First-principles data

At the DFT (PBEsol) level, the band of the bend of SiH bonded to three Si (4 modes per cell) at the reacting site before the step Si-H* + HfCp(NMe2)3 → Si-Hf(C5H5)(NMe2)2* + HNMe2 on Si(100)-(2×1):H with one H bonded to each Si of every dimer (cell covering 1.2 square nanometres) (remark: not checked against measurements) shows an infrared intensity (per cell, field normal to the surface) of 0.3 km/mol.
According to r2SCAN+rVV10, the band of the bend of OH bonded to Si (mixed with the Si-O stretch of OH bonded to Si; the higher in wavenumber of 2 such; one mode per cell) at the reacting site before the step O-H* + O-HfCl3* → (O)2HfCl2* + HCl (earlier: HfCl4 binds at O-H and loses Cl as HCl) on amorphous SiO2 with 4.1 OH per nm² (1.5 nm² cell) (remark: not checked against measurements; one small patch, and a learned potential made the glass) has an infrared intensity (per cell, field normal to the surface) of 16 km/mol.